Simulation summary

| Compound | Space group | Theory | Result |
|---|---|---|---|
| CsFePaN3 | P2_1/m, monoclinic | r²SCAN | Fe-projected spin moment magnitude from a calculation with spin-orbit coupling 2.21 μB |
| Tb(SO4)(OH) | P21/c | r²SCAN | hole effective mass at 20 degrees from the crystallographic a direction 6.6 m₀; hole eff. mass (b direction) 7.8 m₀; effective mass of holes at 20° to the ab-plane normal 12 m₀ |
| Li2Cd3(SeO3)4 | P-1, triclinic | r²SCAN | average Bader volume of Li 3.2 Å^3; average Bader volume of Cd 14.9 Å^3; average Bader volume of Se 17.2 Å^3; average Bader volume of O 15.6 Å^3 |
| K4V2O5Se2 | C2/m, monoclinic | r²SCAN | 4p orbital population per Se atom (occupied states) 4.9; occupied Se 4p band center relative to the valence band maximum -1.26 eV |